Computed values

According to DFT (PBEsol), ordered SnS0.4Se0.4Te0.2 (space group R3m) has a volume of 26.1 Å³ per atom.
According to PET-OMAD-S (machine-learned potential), InAl3N3Sb (space group Pm) (remark: without LO-TO splitting) has a highest zone-center phonon of 750 cm⁻¹.
According to HSE06 hybrid DFT, Na2LaYTe4 (space group P2/m) has a theoretical band gap of 1.98 eV.
At the WC level, ordered Si0.125Ge0.875 (space group R3) (remark: doubtful: it includes the strain energy of another functional's geometry) shows a formation energy of 0.12 eV per atom.
At the revTPSS level, PbAg2Se2 (space group P-3m1) shows a formation energy of -0.19 eV per atom.
According to DFT (PBEsol), MgZn2F6 (space group P-31m) (P = 8 GPa) has a lowest optical phonon at the zone centre (negative if imaginary) of 60.58 cm⁻¹, a mean electronic relative permittivity of 2.429 and a long-wavelength refractive index (mean over directions) of 1.559.
According to DFT (PBEsol), TiVAs (space group P4/nmm) (remark: without LO-TO splitting) has a highest zone-center phonon of 320 cm⁻¹.
According to r2SCAN meta-GGA, Y2Cu3In (space group Cm) has a phonon-limited resistivity at 300 K of 58.4 μΩ cm.